{"compound": "Hf2S4SeTeZr", "space_group": "Cm, no. 8", "method": "PBE+D3(BJ)", "formation energy from the elements [eV atom⁻¹]": -1.47}
{"compound": "Ge", "space_group": "Ia-3, no. 206", "method": "DFT-PBEsol", "N(E) within ~0.2 eV of E_F [states/eV per atom]": 0.230}
{"compound": "AgSe2Sn", "space_group": "R-3m, no. 166", "system": "substitutional indium impurity at the tin site (InSn), 1 in 7", "method": "PET-OMat-S (machine-learned potential)", "ΔE_sub [eV]": -0.22}
{"compound": "AlC2CdTi4", "space_group": "P-6m2, no. 187", "system": "substitutional iron impurity at the aluminum site (FeAl), 1 in 4", "method": "DFT-PBE", "N(E) within ~0.4 eV of E_F [states/eV per atom]": 0.674, "spin polarisation of the electronic states near the Fermi level [%]": -4.40, "net spin magnetic moment per cell [Bohr magnetons]": 2.184, "largest local spin magnetic moment μ_spin [Bohr magnetons]": 2.632}
{"compound": "RuPdSi4", "space_group": "R-3m", "system": "(11-20) surface, 8.0 Å film", "method": "DFT-PBE", "N(E) within ~0.2 eV of E_F [states/eV per atom]": 0.560}
{"compound": "Bi2CoO6Sn", "space_group": "R3, no. 146", "system": "neutral oxygen-site vacancy (VO) (site 2 of 2), 30-atom cell", "method": "DFT-PBEsol", "net spin magnetic moment per cell [Bohr magnetons]": 8.919, "largest local spin magnetic moment μ_spin [Bohr magnetons]": 2.534}
{"compound": "thortveitite-type Mg2O7P2", "method": "DFT-PBEsol", "formation energy from the elements [eV atom⁻¹]": -2.63}
{"compound": "AlO3Sc", "space_group": "C2/m, no. 12", "system": "(100) facet, 12.3 Å film", "method": "MACE-MPA-0 (machine-learned potential)", "surface formation energy [J/m2]": 0.51}